bare wurtzite ZnO(10-10), etch step CH2F2(g) → CH2F (on 1 O and 1 Zn) + F (on 1 Zn), with the surface's Zn-O formed, and Zn-O parted (CH2F2 breaking its C-F bond), 1.34 nm² cell by r²SCAN+rVV10 -> out-of-plane dipole change per cell with the reaction products still adsorbed (relative to the surface before reaction, positive outwards) -0.22 e Å
non-crystalline In–Ga–Zn oxide with [In]:[Ga]:[Zn] = 2:1:3, O atom (bonded to 2 In and 2 Zn; 3.45 Å from the defect) at interstitial H (charge -1; as a hydroxyl; nearest metals Zn at 2.6 Å, Zn at 2.6 Å, In at 2.6 Å, In at 2.8 Å and In at 2.8 Å) by HSE06 on r²SCAN geometries (remark: such values missed their lab check; a learned potential made the glass; it may ionize in a larger cell; metals trap two of the electrons, and in HSE06 such forms are almost never as stable as charge +1; includes a lasting rearrangement of the glass; the sign means little, as η is near 1) -> oxygen-17 quadrupolar coupling C_Q -1.68 MHz
Al (aluminium) in Fm3̄m, #225, randomly distributed substitutional Sn on Al sites, 5.8 defects per 100 lattice sites by PBEsol -> rms displacement u_rms of atoms from their lattice sites 0.09 Å, ε_max, largest principal strain against the volume-matched perfect crystal, in any cell, ±2 pp 0.2 %
a bilayer of α-In2Se3-type Al2Te3 (fourfold side down) in AbBcA CaAbC stacking, sites lettered from the bottom, anions in capitals by rev-vdW-DF2 (remark: not checked against measurements; rough, as the gap is nearly or fully closed) -> calculated electronic band gap 0.0 eV
the reaction Al(CH3CH(CH2)CH3)3* → Al(CH3CH(CH2)CH3)2* + CH3CH(CH2)CH3* on Al/Ni-terminated NiAl(110) precovered with 1.8 dmap per nm², 1.64 nm² cell, dmap: 1-dimethylamino-2-propoxide by harmonic transition-state theory on rev-vdW-DF2 (remark: this method missed its lab check on clean surfaces' barriers; the layer rearranges into a higher form than its reference, and a lower one may exist; the search may have missed a lower arrangement of the layer; may be too fast, as any rise to the separated fragments isn't counted) -> log₁₀ of the forward rate constant kf (s⁻¹) at 200 °C 3.7, log₁₀ of the forward rate constant kf (s⁻¹) at 300 °C 4.8, log₁₀ of the forward rate constant kf (s⁻¹) at 400 °C 5.6
H-covered GaN(0001̄) surface, reaction InCH3(g) + H* → InH(CH3)* (insertion in a surface bond) at a surface N atom, 0.75 ML H coverage, 1.05 nm² surface cell by RPBE//r²SCAN+rVV10 (remark: not checked against measurements) -> adsorption energy before reaction (negative if bound) -0.39 eV, ΔE_rxn from the separated reactants to the product 0.04 eV
2×1-reconstructed clean Ge(001), reaction SiH2Cl2(g) → SiHCl2* + H* (dissociative adsorption; SiHCl2 goes to the Ge atom and H to the Ga atom) at the two atoms of one dimer (bare Ge and bare Ga), A = 2.56 nm² per surface cell by RPBE//r²SCAN+rVV10 (remark: not checked against measurements) -> adsorption energy before reaction (negative if bound) 0.33 eV, ΔE_rxn from the separated reactants to the product -0.31 eV
intermediate in the gas-phase ligand-exchange reaction Hf(CH₃)₂Cl₂ + Al(CH₃)₃ → Hf(CH₃)₃Cl + Al(CH₃)₂Cl, off-path singlet with both the original and the newly formed bonds by ωB97X-D3(BJ) -> interatomic distance R(Hf-Cl) for the bond cleaved during the reaction 2.61 Å, Hf-Cl MBO (bond broken on reaction) 0.51, interatomic distance R(Al-C) for the bond cleaved during the reaction 2.03 Å, Al-C MBO (bond broken on reaction) 0.79, Hf–C distance (bond formed in the reaction) 2.59 Å, Mayer bond order of the new Hf–C bond made by the reaction 0.37
p(2×2)-O/Ir(111) (0.25 ML, fcc hollow), C atom (bonded to 2 H, N and C; C-N 1.47 Å, C-C 1.52 Å) of intact adsorbed SiH3(NEt2), surface coverage 0.98 nm⁻² by RPBE ΔSCF on r²SCAN+rVV10 geometries (remark: not checked against measurements; at best metastable, as a reacted form is lower) -> core-level C 1s binding-energy shift (relative to C bonded to 2 H, N and C in gaseous SiH3(NEt2), after adding the adsorbate-free surface's work function) -0.14 eV
regular Si-Si bond with added H near the interface of SiO₂ on relaxed Si₀.₂₅Ge₀.₇₅(001), 0.7 Å deep in Si₀.₂₅Ge₀.₇₅, measured from interface 2 by HSE06 (remark: one site in one model; not checked against measurements) -> H dissociation energy to an interstitial site 8.6 Å into Si₀.₂₅Ge₀.₇₅, EF at EV of Si₀.₂₅Ge₀.₇₅ (positive if bound) 0.53 eV
H₂ adsorbed on the I-precovered (4.9 nm⁻²), Al/Rh-terminated RhAl(110) surface, in-plane cell area 1.01 nm² by r²SCAN+rVV10//rev-vdW-DF2 (remark: the same calculation in rev-vdW-DF2 missed its lab check on clean surfaces) -> E_ads (negative if bound) -0.27 eV
bare, unpassivated (110) GaAs, surface As atom (bonded to 2 Ga, and to O of the adsorbate; 0.2 Å above the adsorbate-free surface's top heavy atom) beside adsorbed atomic O, surface coverage 0.74 nm⁻² by r²SCAN+rVV10 (remark: a bond of the surface opens) -> smallest bond length d(As–Ga) 2.41 Å, max. As-Ga bond distance 2.51 Å, bond length between surface As and adsorbate O 1.80 Å
one CO2 molecule on free-standing monolayer h-BN with a triangular 16-atom hole (ten B and six N) whose 12 rim atoms are replaced by O, relaxed defect asymmetric between its two sides, one designated the upper by r²SCAN+rVV10 (remark: r2SCAN+rVV10 missed its lab check on the few such cases measured) -> adsorption energy (in its physisorption well on the way in from above, negative if bound) -0.293 eV
β-Ga2O3 in C2/m, Hf on Ga's site next to Li on Ga's site, charge 0, spin 1/2, on the Ga site with 6 O at a mean 2.00 Å and the Ga site with 6 O at a mean 2.00 Å, about C1 symmetry, nucleus: Hf with 6 O at 1.93 to 2.23 Å, part of the defect, 4.73 Å from the atom with the most spin by PBEsol on HSE06 geometries -> spin density integrated over the atom's Voronoi cell 0.000 electrons
bare W(110), band of the antisymmetric W-O stretch of O bonded to Mo and three W (one mode per cell) at the reacting site after the step MoO2Cl* → MoO2* + Cl* (earlier: MoO2Cl2 dissociates at its bond to Cl), 1.1 nm² cell by PBEsol (remark: not checked against measurements; other bonds also changed, which the equation doesn't show; the product may have lower forms) -> out-of-plane IR intensity per cell 0.1 km/mol
V_O near the interfaces of a Hf₀.₅Zr₀.₅O₂/SiO₂ bilayer on Si(001), 2.7 Å into the amorphous Hf0.5Zr0.5O2 from interface 2, the first interface of SiO2 with Hf0.5Zr0.5O2, at a site bonded to 1 Hf + 2 Zr, Fermi level at the VBM of Si, against O2 molecules by r2SCAN (remark: one site in one model; not checked against measurements) -> defect formation energy in charge state +1 6.09 eV, defect formation energy in charge state 0 6.69 eV
surface reaction (CH₃)₂NNH₂_ads → CH₃N(CH₂)NH₂_ads + H_ads on Ru(0001) with 5.9 × 10¹⁴ cm⁻² of preadsorbed CH₃, in-plane cell area 1.02 nm² by harmonic transition-state theory on r²SCAN+rVV10//rev-vdW-DF2 (remark: the same calculation in rev-vdW-DF2 missed its lab check on clean surfaces' barriers; any barrier to entering the layer is left out; may be too fast, as any rise to the separated fragments isn't counted) -> log10(reaction probability per collision from the gas) at 300 °C, site blocking by the layer ignored -0.2
fragmentation of surface-bound Rh(acac)(CO)₂ into Rh(CO)₂ and acac adsorbates on rhodium (100), acac: acetylacetonate by RPBE//rev-vdW-DF2 -> activation energy from the adsorbed reactant 0.77 eV, transition-state energy relative to the gas-phase reactant -0.55 eV
C2H4 adsorbed on Ge(100)-(2×1), with one Cl on each dimer atom, coverage 0.78 per nm², reacted: 2 of its C on 1 Ge, inserted into a surface bond, and in the surface 1 Ge-Ge bond opened by ωB97M-V//r²SCAN+rVV10 (remark: not checked against measurements; other products may be lower) -> adsorption energy of the reacted state relative to the gas-phase molecule (negative if exothermic) -0.95 eV
vapor-phase ligand metathesis of TiH₃Br with SiH₄ giving TiH₄ and SiH₃Br by collision-limit rate theory on PW6B95-D3(BJ)//ωB97X-D3(BJ) (remark: not checked against measurements; no saddle was found, and the real rate may be far lower) -> log10 of the upper-bound bimolecular rate constant in cm³/(molecule·s) at 100 °C (high-pressure limit) -27.8, log10 of the upper-bound bimolecular rate constant in cm³/(molecule·s) at 200 °C (high-pressure limit) -23.9, log10 of the upper-bound bimolecular rate constant in cm³/(molecule·s) at 300 °C (high-pressure limit) -21.3, log10 of the upper-bound bimolecular rate constant in cm³/(molecule·s) at 400 °C (high-pressure limit) -19.5
the reaction (Cp)* → cyclo[CCHCHCHCH]* + H* on Pt(111) by harmonic transition-state theory on RPBE//rev-vdW-DF2 -> log₁₀ of the forward rate constant kf (s⁻¹) at 200 °C -0.6, log₁₀ of the forward rate constant kf (s⁻¹) at 300 °C 1.9, log₁₀ of the forward rate constant kf (s⁻¹) at 400 °C 3.7, 300 °C reverse rate constant per site at unit coverages, log10(k/s⁻¹) 8.0
gaseous BF(NH2)2, name: diaminofluoroborane by binary-encounter-Bethe (BEB) theory on G0W0 levels//ωB97X-D3(BJ) (remark: not checked against measurements) -> k_ion (Maxwellian electrons, kBT = 2 eV) 1.4e-16 m³/s, k_ion (Maxwellian electrons, kBT = 3 eV) 1.2e-15 m³/s, k_ion (Maxwellian electrons, kBT = 5 eV) 8.4e-15 m³/s, k_ion (Maxwellian electrons, kBT = 10 eV) 4.8e-14 m³/s
O vacancy decorated with 2 F atoms in the interfacial region of SiO₂ on the polar faces of Al₀.₂₅Ga₀.₇₅N, amorphous SiO₂ on Al₀.₂₅Ga₀.₇₅N(0001) (metal polarity), interface 1, 1.0 Å into the SiO₂ by HSE06 (remark: one site in one model; includes a wider rearrangement of the stack; not checked against measurements) -> defect passivation energy with a reservoir of F₂ molecules and a mid-gap Fermi level in Al₀.₂₅Ga₀.₇₅N (negative for an exothermic reaction) -9.06 eV, passivation reaction energy (negative if exothermic) from 2 HF, releasing H2 (Fermi level at mid-gap of Al0.25Ga0.75N) -3.25 eV
a-InZnO (In:Zn = 1:2), O atom (bonded to 1 In and 3 Zn; 3.69 Å from the defect) at interstitial H (charge +1; as a hydroxyl; nearest metals Zn at 2.2 Å, Zn at 2.5 Å, In at 2.6 Å, In at 2.6 Å and In at 2.8 Å) by r2SCAN (remark: not checked against measurements; a learned potential made the glass; without the cell's charged background, about 0.2 eV higher per unit of positive charge; with the core hole its sign may differ) -> initial-state O 1s core-level shift (CLS) from the mean O binding energy in the defect-free film 0.11 eV, ΔEB(O 1s, initial state) with respect to the same site in the defect-free cell 0.13 eV